Compound; Space group; Case; Theory; Remark; Result
unsupported 2-cation-layer (010) slab cleaved from ferroelectric o-ZrO2 (Pca21); -; c as the polar axis, unpassivated; r2SCAN+rVV10; "not checked against measurements; it may have no barrier to the lower form; only metastable"; "polar displacement in the film's middle as a share of the bulk's (along the bulk's direction) 98 %; polar displacement of the cations relative to the anions in the film's middle (in-plane magnitude) 0.283 Å; polar displacement of the cations relative to the anions in the film's middle (out-of-plane magnitude) 0.000 Å"
threefold-coordinated Si atom with one dangling bond and three O neighbours, near the interface between SiO2 and Si(001); -; 3.1 Å into the amorphous SiO2 from interface 1, total charge 0, reaction: Si• + NH3 → Si-NH2 + H; HISS; "one path at one site in one model; the bonds that change differ from those named; not checked against measurements"; energy of the transition state relative to the neutral dangling bond alone and NH3 in the gas 0.15 eV
gaseous Hf(OEt)2; -; name: diethoxohafnium; G0W0@ωB97X-D3(BJ)//ωB97X-D3(BJ); not checked against measurements; "binding energy of occupied level 7 (counted from the highest, with levels of like energy grouped) 14.5 eV; binding energy of occupied level 8 (counted from the highest, with levels of like energy grouped) 14.7 eV; binding energy of occupied level 9 (counted from the highest, with levels of like energy grouped) 15.5 eV; binding energy of occupied level 10 (counted from the highest, with levels of like energy grouped) 16.2 eV; binding energy of occupied level 11 (counted from the highest, with levels of like energy grouped) 16.3 eV; binding energy of occupied level 12 (counted from the highest, with levels of like energy grouped) 20.3 eV"
amorphous multicomponent oxide with In, Ga and Zn cations in a mole ratio of 3:1:1; -; "O atom (bonded to 3 In; 2.67 Å from the defect) at an O vacancy with one H 2.9 Å away (charge -1; as H on metal; the missing O was bonded to 2 In, 1 Ga and 1 Zn; the metals nearest to the vacant site are In at 1.4 Å, Ga at 1.7 Å, In at 2.5 Å, Zn at 2.5 Å and In at 3.6 Å)"; r2SCAN; "not checked against measurements; a learned potential made the glass; metals trap two of the electrons, and in HSE06 such forms are almost never as stable as charge +1; without the cell's charged background, about 0.2 eV higher per unit of positive charge; with the core hole its sign may differ"; "initial-state O 1s binding-energy shift (relative to its element's mean in the defect-free film) -0.26 eV; initial-state O 1s binding-energy shift (relative to the same atom without the defect) 0.23 eV"
otherwise clean, siloxane-terminated (0001) surface of α-quartz SiO2 at an adsorbed HBr coverage of 7.0 nm⁻²; -; reaction HBr(g) → HBr(surface, split or whole), simulation cell with a 1.44 nm² cross-section parallel to the surface; HSE06//r2SCAN+rVV10; "not checked against measurements; a rebuilt layer, which a real surface needn't reach"; "mean reaction energy (from zero up to this coverage) -0.33 eV; mean reaction energy (from 4.9 per nm² up to this coverage) -0.06 eV"
cobalt monosilicide; P2_13, cubic; bromine trapped by the cobalt vacancy; RPBE on rescaled r2SCAN geometries; "not checked against measurements; the small cell strains the interstitial, raising its energy"; "log10 of the vacancies per host atom needed to trap half of the Br (100 °C) -52.4; log10 of the vacancies per host atom needed to trap half of the Br (400 °C) -29.2; log10 of the vacancies per host atom needed to trap half of the Br (800 °C) -18.5"
the gas-phase protolysis SiH2ClOCH3 + CH3OH → SiH2(OCH3)2 + HCl; -; -; PW6B95-D3(BJ)//ωB97X-D3(BJ); -; reaction enthalpy at 298 K -5.9 kJ/mol
amorphous In-Ga-Zn oxide (In:Ga:Zn = 1:2:1); -; O atom (bonded to 1 In, 2 Ga and 1 Zn at 1.88 to 2.34 Å), defect-free, quenched sample 8; HSE06 on r2SCAN geometries; "such values missed their lab check; a learned potential made the glass"; quadrupole coupling C_Q of ¹⁷O 3.52 MHz